DFT results

Within r2SCAN+U+rVV10, CrHfF₆ [#139] is found to have a calculated minimum vertical gap between the valence and conduction bands of 1.84 eV. Within HSE06, RbPbCl₃ [#62] is found to have a calculated minimum vertical gap between the valence and conduction bands of 4.99 eV.